With vdW-DF3-opt1, we obtain for CsMg4PAs2 (P4/mmm) (at 4.5 GPa) (remark: without LO-TO splitting) a highest zone-center phonon of 342 cm⁻¹.
With r2SCAN, we obtain for CoFeTa<sub>4</sub> (I422) (+1.5% shear deformation between [110] and [001]) (remark: without LO-TO splitting) a highest zone-center phonon of 304 cm⁻¹.